First-principles data

Ti$_{10}$CdIn in #12, under uniaxial strain of -3% in the [100] direction, other dimensions fixed by r²SCAN → lowest q = 0 optical phonon frequency ν$_{opt}$ (minus sign if imaginary) 81.57 cm⁻¹
PdCu$_2$Al in #216 by HSE06 → B$_0$ 145 GPa